DFT results

1. monoclinic Na₂Cu₂ZrSe₄ (C2/m): DFT (r2SCAN) interband ε2 (0.5 eV) 1.0, interband ε2 (0.75 eV) 0.57, interband ε2 (1 eV) 1.5, interband ε2 (1.25 eV) 1.6, interband ε2 (1.5 eV) 3.2, interband ε2 (2 eV) 9.4
2. monoclinic CrW₂Se₄S₂ (Pc): r2SCAN+rVV10 net magnetic moment 0.0 μB/atom
3. La2Mg3Zn (R-3m): DFT (r2SCAN) shear modulus 23.7 GPa, Young's modulus 59.6 GPa, Poisson ratio 0.26, density 4.42 g/cm³, hydrostatic bulk modulus 41.0 GPa, universal anisotropy index 0.10
4. Ti4CN (P2/m): DFT (r2SCAN) mean interband ε2 from 800 to 2500 nm 22
5. orthorhombic HoNi₅Ge₃ (Pnma): DFT (r2SCAN) states at the Fermi level 0.45 per eV per atom
6. orthorhombic YCuAl₃ (Pnma): DFT (r2SCAN) unscreened plasma energy of free electrons 3.62 eV, least unscreened plasma energy over polarisations 2.47 eV, lowest plasmon 14.93 eV, sunlight absorbed by an opaque piece 39 %, daylight through a 10 nm film 15 %, width of hyperbolic range 0.00 eV
7. tetragonal Hf₂FeGa (P4/mmm): DFT (r2SCAN) bulk modulus 134 GPa
8. cubic NiPtZnAl (F4̄3m): DFT (r2SCAN) states at Fermi level with spin-orbit coupling 0.45 per eV per atom, cohesive energy with spin-orbit coupling 4.33 eV/atom
9. monoclinic TlZnGaBr₄ (P2₁/m): r2SCAN+rVV10 field gradient Vzz (Ga) 2.41 ×10²¹ V/m², field gradient's asymmetry (Ga) 0.20, quadrupole coupling size (Ga) 9.96 MHz, highest NQR line (Ga) 5.01 MHz
10. triclinic C₁₀H₉N₃O₂S (P1̄): r2SCAN+rVV10 nearest neighbours (H–N) 1.06 Å, nearest neighbours (C–H) 1.08 Å, nearest neighbours (C–N) 1.33 Å, nearest neighbours (C–C) 1.39 Å, nearest neighbours (O–S) 1.44 Å
11. orthorhombic Cs₂PtSb₂ (Cmcm): r2SCAN+rVV10 calculated least direct gap 0.99 eV, calculated band gap with spin-orbit coupling 0.86 eV
12. orthorhombic Mn₂SiB₂ (Cmmm): DFT (r2SCAN) field gradient Vzz (B) -0.47 ×10²¹ V/m², field gradient's asymmetry (B) 0.63, quadrupole coupling size (B) 0.456 MHz, highest NQR line (B) 0.243 MHz